Calculated properties

## 4H-silicon carbide [P6_3mc], P_Si-P_C pair, on the hexagonal site of C and the quasi-cubic site of Si, net spin 0 μB at charge +2 and 1 μB at charge +1
DD-r2SCAN results
remark: one charge is never the lowest (negative U); the pair isn't bound at some charges; such values missed their lab check
vertical optical ionization energy, electron to the conduction band, initial charge state +1: 1.72 eV
vertical photoluminescence energy for hole capture at charge +1: 1.79 eV

## threefold-coordinated Si atom (O_3≡Si•) near the interface of SiO2 on polar 4H-SiC faces, 4.6 Å into the amorphous SiO2 from interface 1, the Si face, (0001), of 4H-SiC against SiO2, total charge 0, reaction: Si• + H2S → Si-SH + H
r2SCAN results
remark: one path at one site in one model; not checked against measurements
forward activation energy: 0.29 eV
reverse activation energy: 0.05 eV
reaction energy ΔEr (EFS − EIS): 0.24 eV

## wurtzite gallium nitride [P6_3mc], Zn_Ga-B_Ga pair, charge 0, spin 1/2, about C1 symmetry, nucleus: Ga with 4 N at 1.92 to 1.94 Å, 1.93 Å from the atom with the most spin
r2SCAN on HSE06 geometries results
⁶⁹Ga nuclear quadrupole coupling eQV_zz/h: 10.2 MHz
∫(ρ↑ − ρ↓) dV over the atom's Voronoi cell: -0.006 electrons

## α-cristobalite SiO2(101) slab bearing 4.9 single silanols (≡Si-OH) per square nanometer of surface, loss peak (mostly the O-H stretch of hydrogen-bonded OH bonded to Si) in the infrared difference spectrum (after less before, reacting groups only, field normal to the surface, 20 cm-1 line width) of the step O-MoCl4* + SiH4 → O-MoHCl3* + SiH3Cl (earlier: MoCl5 binds at O-H and loses Cl as HCl), 1.6 nm² cell
r2SCAN+rVV10 results
remark: not checked against measurements; noisy force constants; the product may have lower forms
magnitude of the negative IR difference peak per cell, as the intensity of one line of equal height: 70 km/mol

## amorphous In-Ga-Zn-O (In:Ga:Zn = 4:1:1), O atom (of a hydroxyl; neighbours In at 2.14 Å (which has 5 O), In at 2.30 Å (5 O), In at 2.34 Å (5 O); H at 0.991 Å; 0.99 Å from the defect) at an O vacancy holding two H (charge +2; as one H on metal and a hydroxyl; the missing O was bonded to 4 In; nearest metals In at 2.1 Å, In at 2.3 Å, In at 2.5 Å, In at 2.6 Å and Ga at 3.3 Å)
LAK on r2SCAN geometries results
remark: such values missed their lab check; a learned potential made the glass
C_Q(¹⁷O): -5.36 MHz
electric-field-gradient (EFG) asymmetry η: 0.38

## Al substituting for Hf near the a-HfO2/a-Al2O3 interface, 1.1 Å into the amorphous HfO2 from interface 2, at a site bonded to 6 O, Fermi level at the VBM of amorphous HfO2, against fcc Al and hcp Hf
HSE06 results
remark: one site in one model; a hybrid's energy for a metal is a doubtful reference; not checked against measurements
formation energy of the 0 charge state: 3.82 eV
formation energy of the -1 charge state: 4.88 eV

## uncoated NiAl(110) substrate, ordered monolayer of the thiol C18H38S (R-SH → RS* + ½ H2, R = octadecyl), 3.46 molecules per nm², 2 per cell
BEEF-vdW on rev-vdW-DF2 geometries results
remark: this kind of calculation missed its lab check; such changes were mostly too negative
work function difference (coated minus uncoated): -1.22 eV

## low-density amorphous structure of InGaZnO4 at 5.53 grams per cubic centimetre, O atom (neighbours Ga at 1.98 Å (which has 5 O), In at 2.08 Å (5 O), In at 2.24 Å (6 O), Zn at 2.30 Å (5 O)), defect-free, quenched sample 7, 1 eV broadening, energy scale calibrated to ZnO's measured peak
r2SCAN with half a core hole results
remark: such values missed their lab check; a learned potential made the glass
O K-edge absorption onset at a cross section of 0.25 Mb: 531.65 eV
O K-edge XAS centroid (528–548 eV): 538.33 eV
photon energy at the only peak of the oxygen K-edge X-ray absorption spectrum: 534.6 eV

## monoclinic zirconia [P2_1/c], point defect Ni_Zr, net spin 1 μB at charge +1 and 2 μB at charge 0
HISS results
remark: the same atoms are lower as another defect; a lower electronic state was found; such values missed their lab check
E_rel (q = +1, from the q = 0 geometry): 1.13 eV
Huang–Rhys factor S for relaxation in charge state +1 from the geometry of charge state 0: 20
effective phonon energy ħΩ in charge state +1, along the +1/0 configuration coordinate: 50 meV
E_rel (q = 0, from the q = +1 geometry): 1.38 eV
Huang–Rhys factor S for relaxation in charge state 0 from the geometry of charge state +1: 28
effective phonon energy ħΩ in charge state 0, along the +1/0 configuration coordinate: 44 meV

## zinc-blende indium phosphide, H_i-B_In pair, charge 0, spin 1/2, about C3v symmetry, nucleus: In with 4 P at 2.55 to 2.56 Å, 6.29 Å from the atom with the most spin, mean of 3 alike
PBEsol on HSE06 geometries results
remark: this charge is never the stable one; the isotropic part lacks core polarization
A_iso(¹¹⁵In): 40.7 MHz
anisotropic ¹¹⁵In hyperfine interaction constant b (A∥ = a + 2b): 3.33 MHz

## CH3CH2OH* → CH3CHOH* + H* on Mo(110) precovered with 1.7 C6H6/nm², 1.75 nm² cell
r2SCAN+rVV10//rev-vdW-DF2 results
remark: the same calculation in rev-vdW-DF2 missed its lab check on clean surfaces' barriers; any barrier to entering the layer is left out
saddle-point energy with respect to the gaseous reactant: -0.23 eV

## luzonite Ga3AlAs4 [P-43m], point defect Co_Ga, an ordered alloy
r2SCAN results
remark: this charge state isn't settled
nearest-neighbor Co-As distance (charge state 0): 2.35 Å
Δr(Co) from the lattice site, q = 0: 0.00 Å

## ruthenium [P6_3/mmc], randomly distributed substitutional Pd on Ru sites, 12.0 per 100 lattice sites, atoms at rest, averaged over directions
PBEsol + Kubo-Greenwood results
residual resistivity ρ0: 23.6 μΩ·cm
concentration-normalised residual resistivity of the defects: 2.0 μΩ cm per % of sites

## wurtzite AlN [P63mc], interstitial N, charge 0, Cs symmetry, local vibrational mode: the only one, mainly a stretch of N-N
PBEsol at r2SCAN's lattice results
harmonic vibrational wavenumber: 1230 cm-1

## Sb/Hf(0001) (single adatom, B step, triangular microfacet)
RPBE results
remark: the same calculation in r2SCAN+rVV10 missed its lab check on barriers
diffusion barrier for hops on the terrace above the step: 0.122 eV
ledge diffusion barrier, hopping at the foot of the step: 0.374 eV
EES (exchange), descent saddle relative to terrace saddle: 0.117 eV

## clean Ir(100) surface after uptake of 3.4 Cl atoms/nm², 1.18 nm² cell
r2SCAN+rVV10 results
no. of broken back bonds (whole cell): 0

## WSi2 [I4/mmm], S trapped at a vacancy of W, S next to 5 Si, including the vacancy's formation, S taken from H2S with release of H2, removed W referred to the pure element
r2SCAN results
remark: not checked against measurements; vacancy energies converge slowly with the cell's size in this crystal
solution energy E_sol excluding zero-point energy: 5.52 eV
E_sol (with ZPE): 5.44 eV

## hafnon (hafnium silicate), point defect Co_Hf, charge 0, spin 5/2, about Cs symmetry
HSE06 results
combined contribution of all cobalt atoms to the net spin magnetisation: 3.25 electrons
combined contribution of all hafnium atoms to the net spin magnetisation: -0.01 electrons
combined contribution of all oxygen atoms to the net spin magnetisation: 1.75 electrons
combined contribution of all silicon atoms to the net spin magnetisation: 0.01 electrons

## otherwise H-covered Si(110), band of the Ge-H stretch of GeH3 bonded to Ge (mixed with the Si-H stretch of SiH bonded to three Si; 2 modes per cell) at the reacting site after the step Ge2H6(g) → GeH3* + GeH3* (at two bonded surface atoms (bare Ge and bare Ge)), 1.3 nm² cell
rev-vdW-DF2 results
remark: the product may have lower forms
ω_harm (intensity-weighted mean): 2081 cm-1

## CH3OH* → CH2OH* + H* on Rh(111) precovered with 11.9 F/nm², 1.01 nm² cell
harmonic transition-state theory on rev-vdW-DF2 results
remark: this method missed its lab check on clean surfaces' barriers; includes a transfer of charge that depends on the cell, and is probably overstated; the barrier may be too high, as the path starts above the reactants' lowest state; only an estimate, as no saddle converged
log10 of the reverse rate coefficient in s⁻¹ per surface site at 300 °C, for unit coverages of the reacting species: 2.6

## additional tin atom in the amorphous Ta4N5 matrix, relaxed from the largest voids, mean over sites
RPBE on r2SCAN geometries results
remark: the same calculation in r2SCAN missed its lab check; a learned potential made the glass; other atoms move most in some hops; single hops understate the barrier to diffusion
lowest single-hop migration barrier: 1.89 eV

## tantalum aluminum carbide Ta2AlC [P6_3/mmc], Zr diffusion via vacancies, starting from Zr on Al's site and a vacancy of Al, whose lowest pair has Zr moved to Ta's site
r2SCAN results
remark: this method missed its lab check
Ea for diffusion at constant cv: 1.18 eV

## an extra Mg atom in amorphous SnO2, charge +2, Fermi level at mid-gap, mean over cells' lowest sites
r2SCAN+rVV10 on r2SCAN geometries results
remark: not checked against measurements; a learned potential made the glass
solution energy with respect to elemental bulk Mg: -6.59 eV
solution energy (atomic Mg reference): -8.40 eV

## the gas-phase dissociative ionization e⁻ + AlCl2(iPr-amd) → AlCl2 + iPr-amd⁺ (rearranged) + 2 e⁻, iPr-amd: N,N'-diisopropylacetamidinato
PBE0-D3(BJ)//ωB97X-D3(BJ) results
remark: not checked against measurements
thermochemical threshold Eth(0 K): 10.88 eV

## alpha-alumina, point defect Cu_i, net spin 1 μB at charge +2 and 0 μB at charge +1
HISS results
remark: from an extrapolated curve; such barriers missed their lab check, and real ones can be far lower
classical barrier for hole capture at charge state +1 (configuration-coordinate diagram): 0.63 eV

## monoclinic gallium oxide, point defect Co_Ga, on the Ga site with 6 O neighbours at a mean 2.00 Å, net spin 2 μB at charge 0 and 3 μB at charge -1, in a metastable form at charge 0
r2SCAN results
remark: a lower electronic state was found; such barriers missed their lab check, and real ones can be far lower
classical electron capture barrier at charge 0 from the configuration coordinate diagram: 0.01 eV
electron capture barrier from Marcus theory (initial charge state 0): 0.01 eV

## Cu [Fm-3m], Ni-S pair (Ni on Cu's site and S on Cu's site), 108-site supercell, 3.66 Å apart, on lattice sites 3.57 Å apart, sharing 4 host neighbours
RPBE on rescaled r2SCAN geometries results
remark: the same calculation in r2SCAN missed its lab check on indium's pairs in Cu and Ag
binding energy (positive for attraction): -0.030 eV

## CH3NCH2 on the Al-terminated (110) surface of Al3Ti precovered with 8.6 C/nm², 1.4 nm² cell
r2SCAN+rVV10//rev-vdW-DF2 results
remark: the same calculation in rev-vdW-DF2 missed its lab check on clean surfaces; the surface itself rearranges; the layer rearranges into a lower form than its reference; the layer has a lower arrangement that the search missed; may include a further rebuilding of the surface
Ead (negative = bound): -3.05 eV

## gas-phase ligand exchange Ni(CH2CHCH2)Cp + SiF4 → NiCpF + SiF3CH2CHCH2
r2SCAN-D4//ωB97X-D3(BJ) results
remark: not checked against measurements; spin-contaminated
relative enthalpy ΔH of the singlet TS in step 2 of 2 at 298 K (separated reactants as zero): 124.8 kJ mol⁻¹

## layered hexagonal Zn0.67Mg0.33O with Zr donors on 4.17% of the cation sublattice and compensating metal-site vacancies on 4.17% of it, flat layers imposed, stress-free, one quasi-random Zn28Mg16Zr2O48 cell
r2SCAN+rVV10 results
average effective coordination number of Zn: 4.5
average bond length lav of Zn: 2.030 Å
average effective coordination number of Mg: 4.6
average bond length lav of Mg: 2.022 Å
average effective coordination number of Zr: 4.7
average bond length lav of Zr: 2.026 Å

## O vacancy complexed with added hydrogen near the interface of a SiO2 film with its Si(001) substrate, 0.5 Å into the amorphous SiO2 from interface 1
HISS results
remark: one site in one model; the same calculation in HSE06 missed its lab check
Fermi energy relative to the Si VBM at which charge states +1 and 0 are equally stable: 1.13 eV
Fermi energy relative to the Si VBM at which charge states 0 and -1 are equally stable: 1.37 eV

## amorphous In-Ga-Zn-O (In:Ga:Zn = 1:3:2), O atom (bonded to 1 Ga and 2 Zn; 3.14 Å from the defect) at an O vacancy holding one H (charge +1; as H on metal; the missing O was bonded to 2 Ga and 1 Zn; nearest metals Ga at 1.8 Å, Zn at 2.0 Å, Ga at 2.8 Å, Zn at 3.3 Å and Ga at 3.5 Å)
HSE06 on r2SCAN geometries results
remark: such values missed their lab check; a learned potential made the glass; includes a lasting rearrangement of the glass; the sign means little, as η is near 1
C_Q(¹⁷O): 3.72 MHz